DFT results

RbSc2TlSe4 (space group No. 187), cell parameters taken from RbY2TlSe4 | WC | harmonic mean of the directional hole effective masses 0.589 m_e
C6H2F4O2 (space group No. 14) | r2SCAN+D3(BJ) (remark: doubtful) | harmonic mean of the directional hole effective masses 7.755 m_e
SiGe4C3 (space group No. 121) | PBEsol | harmonic mean of the directional hole effective masses 0.261 m_e
kesterite Cu2ZnSiS4 | TASK | harmonic mean of the directional hole effective masses 2.072 m_e
C4H12F4O2Se2Sn2 (space group P-1), -1.2% uniaxial strain along [100] | r2SCAN+D3(BJ) | harmonic mean of the directional hole effective masses 2.360 m_e
Sr2Sc2O5 (space group No. 123), cell parameters taken from Sr2Lu2O5 | r2SCAN (remark: doubtful) | harmonic mean of the directional hole effective masses 1.259 m_e
GaSeS (space group No. 53) | TASK | harmonic mean of the directional hole effective masses 0.657 m_e
SrMgYTaO6 (space group F-43m), on the lattice of BaMgYTaO6 | optB86b-vdW | harmonic mean of the directional hole effective masses 1.175 m_e
MgBi2O4 (space group No. 12), pressure: 1.5 GPa | LAK | harmonic mean of the directional hole effective masses 0.963 m_e
La2CoCrO6 (space group No. 148) | HSE06 (remark: doubtful) | harmonic mean of the directional hole effective masses 2.462 m_e
SiO2 (space group No. 9) | HSE06 (remark: doubtful) | harmonic mean of the directional hole effective masses 2.358 m_e
CsIO3 (space group No. 160), (0001) in-plane biaxial strain of -1.6% | mBJ | harmonic mean of the directional hole effective masses 1.001 m_e
ilmenite-type LiNbO3 (space group No. 148), under uniaxial strain of +2.25% in the [1-100] direction | HSE06 (remark: doubtful) | harmonic mean of the directional hole effective masses 1.765 m_e
Li2ReCl6 (space group No. 162) | rVV10 (remark: not the ground state; doubtful) | harmonic mean of the directional hole effective masses 3.243 m_e
C4H5N3O5 (space group No. 2), pressure: 2 GPa | r2SCAN (remark: doubtful) | harmonic mean of the directional hole effective masses 2.951 m_e
Ca3STe2 (space group No. 164) | MVS | harmonic mean of the directional hole effective masses 0.421 m_e